DFT results

compound & symmetry & system & functional & remark & highest Γ-point phonon frequency [cm⁻¹] \\
\hline
LaZnPO & No. 166 & -1.5% strain applied along the [11-20] axis & MACE-MPA-0 (machine-learned potential) & without LO-TO splitting & 392 \\
MgLuNO & Pmma & - & BEEF-vdW & without LO-TO splitting & 533 \\
Rb2KTcO4 & No. 82 & at p = 5 GPa & DFT-r2SCAN & without LO-TO splitting & 827 \\
ordered Ta1.5Nb0.5W3Ni & No. 71 & - & DFT-r2SCAN & without LO-TO splitting & 252 \\
ordered Cd0.5Mg0.5Se0.25Te0.75 & No. 156 & - & DFT-PBEsol & without LO-TO splitting & 269 \\
LuMoO4Cl & P-1 & - & DFT-r2SCAN & without LO-TO splitting & 968 \\
SrNiPtZn2 & No. 63 & - & DFT-r2SCAN & without LO-TO splitting & 223 \\
SnBi4S7 & P-3m1 & +2.4% uniaxial strain along [11-20], other dimensions held & rVV10 & without LO-TO splitting & 240 \\